First-principles data

According to HSE06 ΔSCF on r2SCAN+rVV10 geometries, a C atom (bonded to 3 H and N; 1.5 Å above the adsorbate-free surface's top heavy atom; one of 2 alike) of intact adsorbed Hf(NEtMe)4 on clean (111) facet of bixbyite-structured In2O3 (areal coverage of 0.56 per square nanometer) (remark: its lab check passed, but had no case like this) has a C 1s BE (vs. E_vac of the adsorbate-free surface, one-point calibration to experiment) of 291.00 eV. At the rev-vdW-DF2 level, the reaction Ti(CH3)(NH2)Cp2* → Ti(NH2)Cp2* + CH3* on N/Ti-terminated TiN(100) (remark: this method missed its lab check; only an estimate, as no saddle converged) shows an ETS − EIS, with the adsorbed reactant as initial state of 0.42 eV. According to HSE06, Hf-site La (La_Hf) in ordered Hf0.5Zr0.5O2 [Pc, no. 7] (polar orthorhombic phase, Hf and Zr in alternate (001) planes, charge +2, spin 3/2, about C1 symmetry, nucleus: Zr with 7 O at 2.03 to 2.28 Å, 8.26 Å from the atom with the most spin) (remark: a lower, rearranged state exists; the defect's images may have set the spin's place; the isotropic part lacks core polarization) has a Zr-91 spin-dipolar hyperfine constant A_dip (A∥ = A_iso + 2A_dip) of -1.84 MHz. According to ωB97M-V/C-PCM//B3LYP-D4, the aqueous cleavage of the Ti-N bond of Ti(OOH)(OH)2-NHTi(OH)3 (a cluster model of titanium nitride in peroxide) by H3PO4 (3 additional explicit water molecules, 1 M etchant, pathway in which the metal first binds the incoming group) (remark: this method missed its lab check; the change with temperature is unreliable; the metal has fewer neighbors than in many solids, so may react far more easily than its film; the metal may hold too few waters; ωB97M-V's barriers on metals are below measured ones; forms with a further bridge, which can be much lower, were left out) has a log₁₀(k_TST/s⁻¹) per bond (80 °C, [etchant] = 1 M) of 7.1 and a log₁₀(k_TST/s⁻¹) per bond (160 °C, [etchant] = 1 M) of 8.3. At the r2SCAN molecular dynamics level, the recoil ejection of H3O from the surface of clean amorphous HfO2 after addition of HBr at 10.0 nm⁻² (one trajectory at 0 K in a 1.19 nm² cell, H3O (no covalent bonds to the surface, O 1.36 Å under the highest atom) recoiling as a whole along the outward normal with 6.074 eV) (remark: a learned potential made the glass) shows a sphere-integrated magnetic moment on the H3O fragment after 49.96 fs of 0.00 μ_B, a sphere-integrated magnetic moment on the H3O fragment after 58.13 fs of 0.00 μ_B, a sphere-integrated magnetic moment on the H3O fragment after 67.2 fs of 0.00 μ_B and a sphere-integrated magnetic moment on the H3O fragment after 76.55 fs of 0.00 μ_B. According to transition-state theory with Eckart tunneling on PBE0-D3(BJ)//ωB97X-D3(BJ), the gas-phase protolysis W(OH)Cl4 + H2O → W(OH)2Cl3 + HCl (remark: the same calculation in ωB97M-V missed its lab check on rates; strong spin-orbit coupling is left out) has a base-10 logarithm of the limiting high-pressure rate constant k∞ in cm³ molecule⁻¹ s⁻¹ at 100 °C of -14.1, a base-10 logarithm of the limiting high-pressure rate constant k∞ in cm³ molecule⁻¹ s⁻¹ at 200 °C of -14.1, a base-10 logarithm of the limiting high-pressure rate constant k∞ in cm³ molecule⁻¹ s⁻¹ at 300 °C of -14.0 and a base-10 logarithm of the limiting high-pressure rate constant k∞ in cm³ molecule⁻¹ s⁻¹ at 400 °C of -13.9. According to transition-state theory on HSE06-D3(BJ)//r2SCAN+rVV10, the reaction N-H* + Ta(OEt)5 → N-Ta(OEt)4* + EtOH (first ligand exchange) on β-Si3N4(0001) with 6.0 NH2 and 6.0 NH per nm² (1.50 nm² cell) (remark: r2SCAN+rVV10 missed its lab check on barriers; the products lie above the transition state) has a log10(k/s⁻¹) from the adsorbed state at 100 °C of 3.0, a log10(k/s⁻¹) from the adsorbed state at 200 °C of 5.1, a log10(k/s⁻¹) from the adsorbed state at 300 °C of 6.4 and a log10(k/s⁻¹) from the adsorbed state at 400 °C of 7.4. According to r2SCAN on PBEsol geometries, randomly distributed C interstitials in Al3Zr [I4/mmm, no. 139] (D0_23 structure, 5.8 defects per 100 lattice sites) has a Fermi-level DOS per atom of 0.34 states/(eV atom). According to transition-state theory on rev-vdW-DF2//r2SCAN+rVV10, the reaction AlCH3(g) + H* → AlH(CH3)* (insertion in a surface bond) at a surface In atom on H-passivated InN(0001) (three out of four top-layer atoms carry H, 1.30 nm² simulation cell) (remark: not checked against measurements; a carrier lies partly on the slab's underside) has a log10(k/s⁻¹) from the adsorbed state at 400 °C of 9.8, a log10(k/s⁻¹) from the adsorbed state at 550 °C of 10.5 and a log10(k/s⁻¹) from the adsorbed state at 700 °C of 11.0. At the TASK on r2SCAN+rVV10 geometries level, substitutionally doped 2H-MoS2 (P63/mmc, Zr on Mo, site fraction 12.5%, N_Zr = 2.3×10²¹ cm⁻³) (bulk layered structure, periodically repeated neutral impurities, r2SCAN+rVV10 lattice of the pure host, spin-orbit coupling not included) (remark: not checked against measurements) shows a shift of the valence band maximum on doping, referenced to the host atomic cores of 0.361 eV, a Bloch character retained by the valence band edge of 80 %, a fraction of the valence band edge state on zirconium of 7.3 %, a CBM shift upon doping, with host-core alignment of 0.099 eV, a spectral weight PKm(k) of the conduction band edge state of 84 % and a percentage contribution of zirconium to the conduction band minimum (CBM) of 0.6 %. At the harmonic transition-state theory on optB88-vdW//rev-vdW-DF2 level, the reaction HfNCl3* + H* → HfNCl2* + HCl* on Hf/N-terminated HfN(100) (remark: the same calculation in rev-vdW-DF2 missed its lab check on barriers; freeing the products takes more than this barrier; a much lower path may exist; the path's real top is probably higher; only an estimate, as no saddle converged; a reactant or product has no intact minimum) shows a common logarithm of the rate constant of the forward reaction in s⁻¹ per site, at 200 °C and unit coverages of -17.5, a common logarithm of the rate constant of the forward reaction in s⁻¹ per site, at 300 °C and unit coverages of -12.1 and a common logarithm of the rate constant of the forward reaction in s⁻¹ per site, at 400 °C and unit coverages of -8.4. At the DD-PBE0 on HSE06 geometries level, the Zr–vacancy complex (Zr_Y–Va_O) in bixbyite Y2O3 (charge 0, spin 1/2, on the Y site with 6 O at a mean 2.28 Å, about C1 symmetry, nucleus: O with 4 Y at 2.26 to 2.31 Å, 5.73 Å from the atom with the most spin) shows a ¹⁷O isotropic hyperfine coupling constant of -7.77 MHz, a ¹⁷O anisotropic HFCC A_aniso (A∥ = A_iso + 2A_aniso) of -1.42 MHz, an eQV_zz/h at the ¹⁷O nucleus of -0.78 MHz and a local spin population from Voronoi analysis of 0.028 electrons. According to PBEsol at r2SCAN's lattice, the Ga–N complex (Ga_Zr–N_O) in monoclinic ZrO2 [P21/c, no. 14] (charge state +4, 3-fold coordinated O site, C1 symmetry) (remark: the structure may be metastable in r2SCAN) has an average distance between the defect N atom and 2 neighboring O atoms of 1.249 Å. At the PBEsol level, the band of the bend of SiH bonded to three Si (4 modes per cell) beside the reacting site before the step BH3(g) → BH2* + H* (at two bonded surface atoms (bare Si and bare Si)) on otherwise hydrogen-terminated Si(110) surface (A_cell = 1.3 nm²) (remark: not checked against measurements; rough, from few k-points) shows an integrated IR absorption intensity per cell, summed over both in-plane polarisations of 1100 km/mol. At the r2SCAN level, diffusion of Si along the fcc Ir Σ5 (210)[001] symmetric tilt GB (remark: this method missed its lab check) shows a Si_Ir–V_Ir pair migration barrier along [001] of 1.36 eV, a Si_Ir–V_Ir pair migration barrier along [1-20] of 2.07 eV, an energy barrier for Si interstitial or interstitialcy migration along [001] of 1.82 eV and an energy barrier for Si interstitial or interstitialcy migration along [1-20] of 2.20 eV. According to LAK on r2SCAN geometries, an O atom (bonded to 3 Ga; 2.90 Å from the defect) at an O vacancy holding one H (charge -1; as H on metal; the missing O was bonded to 2 In and 2 Ga; nearest metals Ga at 1.6 Å, In at 2.1 Å, Ga at 2.2 Å, In at 2.8 Å and Zn at 3.4 Å) in amorphous phase of In-Ga-Zn-O with 3:2:1 cation stoichiometry (remark: such values missed their lab check; a learned potential made the glass; it may ionize in a larger cell; metals trap two of the electrons, and in HSE06 such forms are almost never as stable as charge +1) has a ¹⁷O quadrupole coupling C_Q (eQV_zz/h) of 5.70 MHz. According to LDA, (Nd, Al) co-substituted perovskite BaTiO3 (1 Nd on Ba sites and 1 Al on Ti sites per 8 formula units) (single quasirandom supercell, fully relaxed at zero pressure, R3m phase, pseudocubic lattice parameters a ≤ b ≤ c) (remark: not checked against measurements; includes local shifts around the defects) has an average a-axis polar displacement of titanium atoms of 0.042 Å, a mean Ti polar displacement along the b axis of 0.042 Å and a c component of the average Ti polar displacement of 0.042 Å. According to PBEsol on r2SCAN geometries, Fe substituting for In at the (110) antiphase boundary in InP [F-43m, no. 216] (after in-plane rigid-body translation from the ideal configuration, in the 0 charge state) (remark: not checked against measurements; the reference site may not be converged; the guest's magnetic state differs between sites) has an E_seg at the site nearest the fault plane, negative for binding of -0.146 eV and a segregation energy on the site near the fault that is lowest in r2SCAN but not in this method, negative if bound of -0.058 eV. According to ωB97X-D3(BJ), gaseous Cu(allyl)⁻ (doublet, anion of: (allyl)copper) has a shortest Cu–C bond length (central atom to ligand) of 2.010 Å and a longest Cu–C distance from the central atom to a ligand of 3.787 Å. At the PBE0-D3(BJ)/SMD//B3LYP-D4 with no outer waters level, the aqueous conversion of [Te(C6H4O2)(OH)2] (seesaw, singlet, ligand bound by 2 phenolic O) to [Te(C6H4O2)(OH)2(H2O)] (square pyramidal, singlet, ligand bound by 2 phenolic O) (balanced by liquid water; ligand, in any protonation state: catecholate) (remark: not checked against measurements) shows a ΔG⦵ at 25 °C of 8.5 kJ mol⁻¹. At the TASK level, interstitial O near the interface of HfO2 on Si(001) (0.6 Å into the Si from interface 2, the lower (001) face of Si against HfO2, bonded to 2 Si at charge 0, bonded to 1 Hf + 1 Si at charge -2) (remark: one site in one model; shallow levels aren't counted) shows an equilibrium charge state for any Fermi level position in the Si gap of 0.00 e. At the r2SCAN level, a Zn atom (bonded to 4 O; 3.64 Å from the defect) at an O vacancy (charge +2; the missing O was bonded to 2 In and 1 Zn; nearest metals Zn at 2.3 Å, In at 2.3 Å, In at 2.8 Å, In at 3.1 Å and In at 3.2 Å) in amorphous In-Ga-Zn oxide (In:Ga:Zn = 2:1:3) (remark: not checked against measurements; a learned potential made the glass; without the cell's charged background, about 0.2 eV higher per unit of positive charge; with the core hole its sign may differ) shows an initial-state ΔBE(Zn 1s) vs. the Zn mean in the defect-free film of 0.24 eV and an initial-state Zn 1s core-level binding energy shift relative to the same atom in the defect-free structure of -0.01 eV. According to binary-encounter-Bethe (BEB) theory on Hartree-Fock orbitals with an ωB97M-V threshold, gaseous FeH(CO)3 (name: tricarbonylhydridoiron) (remark: not checked against measurements) has an electron collisional ionisation rate coefficient in a Maxwellian plasma with kT_e = 2 eV of 2.8e-16 m³/s, an electron collisional ionisation rate coefficient in a Maxwellian plasma with kT_e = 3 eV of 1.8e-15 m³/s and an electron collisional ionisation rate coefficient in a Maxwellian plasma with kT_e = 5 eV of 1.1e-14 m³/s. According to r2SCAN, Ge diffusion by exchange with a vacancy in Zr [P63/mmc, no. 194] (substituting for Zr, as a complex with a vacant Zr site) has a magnetic moment of Ge at the transition state of 0 μ_B, a V_rel (saddle point) of -16.3 Å³ and a minimum Ge-Zr distance at the transition state of 2.78 Å.